{"formula": "Nb2VS6", "sg": "P-31m", "xc": "TM", "remark": "doubtful: it includes the strain energy of another functional's geometry", "mixing enthalpy with respect to P-3m1 VS2 and P-3m1 NbS2 [meV per atom]": 7.378}